According to r2SCAN meta-GGA, Cu16 Sr2 Zn1 [R3m] has a formation energy from the elements of -0.04 eV atom⁻¹.

According to r2SCAN meta-GGA, Sr3Mg3Ga2 [Pnma] has a formation energy from the elements of -0.25 eV atom⁻¹.

According to r2SCAN meta-GGA, Ir1 O9 Sc2 Sr3 [P-3m1] has a formation energy from the elements of -2.84 eV atom⁻¹.

At the r2SCAN meta-GGA level, V2 W1 Zn1 [P4/mmm] shows a formation energy from the elements of -0.03 eV atom⁻¹.

At the r2SCAN meta-GGA level, Ge2 La3 Pd4 [C2/m] shows a formation energy from the elements of -0.91 eV atom⁻¹.

According to r²SCAN+rVV10, C12H12CoN10O2 [Aea2] has a formation energy from the elements of -0.08 eV atom⁻¹.

At the r2SCAN meta-GGA level, Ti2Pd8Ge [Immm] shows a formation energy from the elements of -0.55 eV atom⁻¹.

At the r²SCAN+rVV10 level, PbIn2Br4 [C2/m] shows a formation energy from the elements of -0.84 eV atom⁻¹.

At the r²SCAN+rVV10 level, Rb2BaHgCl6 [P21/c] shows a formation energy from the elements of -2.04 eV atom⁻¹.

According to r2SCAN meta-GGA, Al3 Cu2 Hf1 Ir1 Zr2 [Amm2] has a formation energy from the elements of -0.66 eV atom⁻¹.

At the r²SCAN+rVV10 level, Ba1 Ge1 Ni1 Sr1 [R3m] shows a formation energy from the elements of -0.39 eV atom⁻¹.

According to r²SCAN+U, CuCoCrO4 [P4122] has a formation energy from the elements of -1.48 eV atom⁻¹.